DFT results

compound & space group & system & method & remark & result \\
\hline
the aqueous conversion of [Zr(NH2O)(OH)3(H2O)2] (distorted pentagonal bipyramidal, singlet, ligand bound by 1 O on N and 1 amine N) to [Zr(NH2OH)(OH)4] (trigonal bipyramidal, singlet, ligand bound by 1 O on N, protonated at amine N) & - & balanced by liquid water; ligand, in any protonation state: hydroxylamine & ωB97M-V/SMD//B3LYP-D4 with no outer waters & not checked against measurements & standard free energy change ΔG° at 25 °C 5.1 kJ/mol \\
rhombohedral indium gallium zinc oxide & No. 160 & Sc$_{In}$ center, ordered structure, neutral charge state, defect concentration 1×10²⁰ cm⁻³ & r2SCAN + T-matrix and Boltzmann transport & this method missed its lab check; the real, disordered material conducts heat much less well & κ$_{lat}$ perpendicular to c at 300 K 25.7 W/(m K); lattice thermal conductivity along the c axis at 300 K 18.9 W/(m K) \\
scandium-doped ZrO$_2$ in the polar Pca2_1 phase, Sc on 6.25% of cation sites with compensating V_O on 1.56% of O sites & - & (111)-oriented film at +1% biaxial strain, single Zr$_{30}$Sc$_2$O$_{63}$ special quasirandom structure & r2SCAN+rVV10 & - & average transverse effective charge Z*$_T$ of Sc 3.95 e; average transverse effective charge Z*$_T$ of Zr 5.35 e; average transverse effective charge Z*$_T$ of O -2.67 e \\
gallium(III) nitride & No. 186 & ordered substitutional alloy with Sc occupying 1/4 of the Ga sites, wurtzite-type, uncharged Ga$_3$ScN$_4$ cell in space group P3m1 with full (0001) monolayers of Sc, [0001] tensile loading with all other stresses relaxed to zero & DFT-r2SCAN & - & ε$_{trans}$ (⊥ load, ⊥ [2-1-10]) at ε$_{axial}$ = +15% -1.9 %; ε$_{trans}$ (⊥ load, ⊥ [2-1-10]) at ε$_{axial}$ = +16.2% -1.9 %; ε$_{trans}$ (⊥ load, ⊥ [2-1-10]) at ε$_{axial}$ = +17.5% -1.8 % \\
hexagonal LaZnSn & No. 194 & cell and coordinates from the r²SCAN meta-GGA & LAK & - & v$_F$ (Fermi-surface average) 4.44 ×10⁵ m/s \\
gas-phase dissociative ionization e⁻ + CoCl2(NHMe2) → CoCl2 + HNMe2⁺ + 2 e⁻ & - & - & r2SCAN-D4//ωB97X-D3(BJ) & not checked against measurements & minimum energy thermochemically required for the reaction at 0 K 9.27 eV \\
isolated neutral Cl–Ti atom pair & - & lowest electronic state found, head-on collision, vs. center-of-mass energy & scalar-relativistic MP2 & not checked against measurements; less sure, as one determinant describes the pair poorly & r$_{min}$(E = 1 eV) 1.644 Å; r$_{min}$(E = 3 eV) 1.574 Å \\
an isolated pair of neutral Ar and Sr atoms & - & lowest electronic state found, head-on collision, by centre-of-mass energy & scalar-relativistic Hartree-Fock & not checked against measurements & r$_{min}$(E = 1 eV) 2.620 Å; r$_{min}$(E = 3 eV) 2.208 Å; r$_{min}$(E = 10 eV) 1.828 Å; r$_{min}$(E = 30 eV) 1.481 Å; r$_{min}$(E = 100 eV) 1.104 Å; r$_{min}$(E = 300 eV) 0.814 Å \\
ionizing electron–ZrF$_2$(OH) collision producing ZrF$_2$ + OH⁺ + 2e in the gas phase & - & - & r2SCAN-D4//ωB97X-D3(BJ) & not checked against measurements; a ground state's spin is unsure & minimum energy thermochemically required for the reaction at 0 K 18.62 eV \\
a free-standing (111) film of 5 cation layers cut from cubic P-43m HfO2 & - & with 4 H2O taken up on each face per 44 Å² cell & LDA on r2SCAN+rVV10 geometries & not checked against measurements & parent-crystal ΔE vs. bulk monoclinic (P21/c) 127.7 meV per cation \\
Mo(110) with one threefold-site O atom per two top-layer Mo atoms (2×1 periodicity) & - & F atom (bonded to 2 Mo of the surface; one of 2 alike) of reacted SF6 (split into F3S (on O) and 3 × F (on Mo)), coverage = 0.89/nm2 & PBEsol ΔSCF on r2SCAN+rVV10 geometries & not checked against measurements; other products may be lower & ΔBE(F 1s) vs. F bonded to S in SF$_6$(g) (adsorbate-free surface work function Φ added) -5.54 eV \\
Si dangling bond (Si₂Ge back-bonds) near the interface of SiO$_2$ with Si$_{0.5}$Ge$_{0.5}$(001) strained to the Si lattice & - & 0.8 Å into the Si0.5Ge0.5 from interface 2, total charge 0, reaction: Si• + H2 → Si-H + H & DFT-r2SCAN & one path at one site in one model; the released atom ends up bonded, not free; only H's modes are counted; the same calculation in HSE06 missed its lab check & zero-point energy contribution to the forward reaction barrier for hydrogen (¹H) -0.115 eV; ZPE(TS) − ZPE(initial state), D isotope -0.081 eV; ΔE$_{ZPE}$,rev (H) -0.183 eV; zero-point energy correction to the reverse barrier for deuterium -0.129 eV; change in reaction energy due to zero-point energy, for hydrogen 0.068 eV; ΔE$_{ZPE}$ (reaction, D) 0.048 eV \\
indium(III) phosphide & - & In-vacancy-assisted migration of In-site B, path: the lowest for long-range travel, charge -3 & DFT-r2SCAN & this method missed its lab check & migration energy E$_m$ at ΔV/V$_0$ = -1.5% (hydrostatic) 2.829 eV; migration energy E$_m$ at ΔV/V$_0$ = +1.5% (hydrostatic) 2.609 eV; migration energy at -2% biaxial strain in the (001) plane for the most favorable orientation 2.810 eV; migration energy at +2% biaxial strain in the (001) plane for the most favorable orientation 2.601 eV; minimum hopping barrier among orientations at ε = -1% under uniaxial stress σ ∥ [110] 2.708 eV; minimum hopping barrier among orientations at ε = +1% under uniaxial stress σ ∥ [110] 2.685 eV \\
isolated neutral Cl–Cu atom pair & - & lowest electronic state found, relative to the separated-atom limit & scalar-relativistic Hartree-Fock & not checked against measurements & interaction potential at an internuclear distance of 0.5 Å 949.2 eV; interaction potential at an internuclear distance of 0.6 Å 523.7 eV; interaction potential at an internuclear distance of 0.7 Å 285.9 eV; interaction potential at an internuclear distance of 0.8 Å 163.8 eV; interaction potential at an internuclear distance of 0.9 Å 99.01 eV; interaction potential at an internuclear distance of 1 Å 62.32 eV \\
hexagonal silicon & No. 194 & Se_Si at the (0001) I3 (T2) stacking fault, charge state 0 & PBEsol on rescaled r2SCAN geometries (VASP) & not checked against measurements & ΔE$_{seg}$ (site adjacent to the fault plane, nearest position, negative = segregation favored) 0.089 eV; E$_{seg}$ at the most stable site near the fault, negative for binding -0.017 eV \\
β-Si3N4(0001) with 6.0 NH2 and 6.0 NH per nm² & - & etch step (*N)2(*NH)SiF + PF5(g) → (*N)2SiF2···*NH(PF4) (PF5 adding across the Si-N back bond (to *NH)), 1.50 nm² cell & r2SCAN+rVV10 & not checked against measurements & E$_{ads}$ of the reactant (negative if bound) -0.52 eV \\